| crystal | symmetry | theory | remark | result |
|---|---|---|---|---|
| ScLiS₂ | P3̄m1 | HSE06 hybrid DFT | - | theoretical least direct gap 3.50 eV |
| Ag₂ThP₂ | P3̄m1 | DD-r2SCANH with spin-orbit coupling | - | theoretical band gap 1.45 eV |
| Zn₃Ni | Fm3̄m | r2SCAN meta-GGA | - | share of sunlight that a flat surface absorbs 32 %; transmittance of daylight through a film 200 nm thick 0.0 %; ratio of the second-greatest to the greatest of the three principal plasma energies 1; reflectance at 555 nm 34 %; plasmonic quality −ε1/ε2 at 555 nm 0.00; contrast of the reflectance between polarisations at 555 nm 0 points |
| Na7(HPO4)2(PO4) | Pmn21 | r2SCAN meta-GGA | without LO-TO splitting | highest zone-center phonon 3233 cm-1 |
| Bi₂PbBa₆ | I4/mmm | r2SCAN meta-GGA | - | formation energy -0.84 eV/atom |
| B₂O₃-I | - | r2SCAN meta-GGA | - | share of the lattice thermal conductivity that is tunnelling between modes at 300 K by the Boltzmann equation in r2SCAN 4 %; ratio of the best direction's lattice thermal conductivity to the worst's at 300 K by the Boltzmann equation in r2SCAN 2.17; lattice thermal conductivity in its worst direction at 300 K by the Boltzmann equation in r2SCAN 5.05 W/(m K); mean width of the phonons, as a share of their frequency, at 300 K by the Boltzmann equation in r2SCAN 1.1 %; lattice thermal conductivity in its best direction at 300 K by the Boltzmann equation in r2SCAN 10.97 W/(m K); mean lattice thermal conductivity with one isotope of each element at 300 K by the Boltzmann equation in r2SCAN 9.33 W/(m K) |
| GaInSrP₂ | P6₃mc | HSE06 hybrid DFT | - | theoretical band gap 0.77 eV |
| LaOI | P4/nmm | r2SCAN meta-GGA | - | density 5.65 g/cm³; energy above competing phases -179 meV/atom; cohesive energy 5.75 eV/atom |
| Th₂BiN₂ | I4/mmm | r2SCAN+rVV10 | - | least plasma energy over polarisations 0.32 eV; share of sunlight that a flat surface absorbs 57 %; plasmonic quality −ε1/ε2 at 633 nm 0.00; reflectance at 633 nm 15 % |
| ZnCd₂K₃Sb₃ | P6̄2m | HSE06 hybrid DFT | - | theoretical band gap 0.78 eV |
| SnLi₂O₃ | C2/m | r2SCAN meta-GGA | - | electron effective mass 0.46 m_e |
| W2AlB6 | R-3m | r2SCAN meta-GGA | - | magnetic moment 0.00 μB/atom |
| CuBi₂Sr₂O₆ | I4/mmm | r2SCAN meta-GGA | - | volume 15.3 Å³/atom |
| TiCoNiBe3 | P-6m2 | r2SCAN meta-GGA | - | density 5.20 g/cm³; energy above competing phases 66 meV/atom; cohesive energy 4.56 eV/atom; states at Fermi level 0.50 per eV per atom |
| L10 IrTa | - | GGA-PBE | - | spin polarisation of the current, negative for the minority spin 0.0 % |
| TiReO₅CN | Cm | r2SCAN+rVV10 | - | largest atomic moment 0.29 μB; magnetisation 0.05 T; size of the spin polarisation at Fermi level 68 %; lead of parallel spins over the best other order 8 meV per magnetic atom |